According to DFT-r2SCAN, Ag segregant at the Ta-terminated Cu(111)/WC-type TaN(0001) coincidence interface (lowest-energy site, one solute atom per 0.66 nm², 4:3 surface unit cell match, twist angle 30°, TaN strain -0.6% and -0.6%) (remark: an idealized interface, with no sites tried inside the TaN) has a closest Ag-Cu separation at the solute atom of 2.55 Å, a net atomic charge of the Ag solute (Bader) of -0.18 e and a Voronoi volume of the Ag solute of 12.4 Å³.